1. Be₂ZnZr₂ in P4/mbm, No. 127, spin-orbit: if heavy: DFT-r2SCAN resistivity at 300 K of a square wire 8 nm wide in r2SCAN, with any correction for spin-orbit coupling 98.1 μΩ cm